Simulation summary

monoclinic HfO2 (space group P21/c), Ca on Hf's site next to W on Hf's site, charge +1, spin 1/2, about C1 symmetry, nucleus: W with 7 O at 1.81 to 2.30 Å, part of the defect, 3.76 Å from the atom with the most spin by DD-PBE0 on HSE06 geometries (remark: transition-metal guests' couplings missed their lab check; this charge is never the stable one; the PAW potential made test molecules' isotropic parts too large; the isotropic part lacks core polarization) → ¹⁸³W Fermi contact coupling a_iso -0.36 MHz
ordered Hf0.5Zr0.5O2 (space group Pc, No. 7), O–W defect pair (O_i–W_Hf), polar orthorhombic phase, Hf and Zr in alternate (001) planes, charge -2, spin 1, about C1 symmetry, nucleus: W with 7 O at 1.98 to 2.28 Å, part of the defect and with the most spin by DD-PBE0 on HSE06 geometries (remark: transition-metal guests' couplings missed their lab check; much of the isotropic part may be the PAW potential's error; the PAW potential made test molecules' isotropic parts too large; the orbital term is left out, and may be large; the isotropic part lacks core polarization) → ¹⁸³W Fermi contact coupling a_iso -165 MHz
alpha-Al2O3 (space group R-3c), interstitial W, charge +2, spin 1, about S6 symmetry, nucleus: W with 6 O at 2.08 Å and 2 Al at 2.31 Å, part of the defect and with the most spin by PBEsol on HSE06 geometries (remark: transition-metal guests' couplings missed their lab check; much of the isotropic part may be the PAW potential's error; the PAW potential made test molecules' isotropic parts too large; the orbital term is left out, and may be large; the isotropic part lacks core polarization) → ¹⁸³W Fermi contact coupling a_iso -137 MHz
InGaZnO4 (space group P2/m), Mg on Zn's site next to W on In's site, Ga and Zn ordered in rows, charge +2, spin 1/2, on the In site with 6 O at a mean 2.19 Å, about C1 symmetry, nucleus: W with 6 O at 1.92 to 2.04 Å, part of the defect and with the most spin by DD-PBE0 on HSE06 geometries (remark: transition-metal guests' couplings missed their lab check; sensitive to the k-mesh; much of the isotropic part may be the PAW potential's error; the PAW potential made test molecules' isotropic parts too large; the orbital term is left out, and may be large; the isotropic part lacks core polarization) → ¹⁸³W Fermi contact coupling a_iso -124 MHz